compound, space group, case, method, electron affinity [eV]
(11-20) trigonal InCu2AlO4 surface, P-3m1, 7.8 Å thick layer, r²SCAN, 3.9